DFT results

Pt3Sr5 [P4/ncc]
functional: r2SCAN
5d orbital population per Pt atom (occupied states): 9.6
centroid of the occupied Pt 5d PDOS (E_F = 0): -2.60 eV

NpLi2NaBr8 [P-1]
functional: r2SCAN+U
heat of formation: -1.47 eV/atom

Pd9HfMg2 [P4/mmm]
functional: r2SCAN
volume-specific absorption cross-section σ_abs/V of a small sphere in H₂O (400–700 nm): 13 μm²/μm³
volume-specific absorption cross-section σ_abs/V of a small sphere in H₂O (700–1350 nm): 7.0 μm²/μm³

Pm2LaCs3S6 [C2/m]
functional: r2SCAN+rVV10
atomic volume: 31.0 Å3/atom